Simulation summary

Task: estimate the HSE result for a Mg_In center in ordered In0.75Al0.25As (P-43m) (alloy with an ordered atomic arrangement).
Answer: distance from the Mg atom to its nearest neighbour, As (charge -1) 2.58 Å and displacement of the Mg atom from the lattice site (charge -1) 0.01 Å